Task: estimate the HISS result for an O vacancy near the interface of amorphous SiO2 on amorphous InGaZnO4 (model 2) (0.5 Å into the amorphous InGaZnO4 from interface 2, at a site bonded to 2 In + 1 Si) (remark: one site in one model; a metastable level in HSE06; the same calculation in HSE06 missed its lab check).
Answer: transition level above valence band of amorphous InGaZnO4 (+1/0) 2.29 eV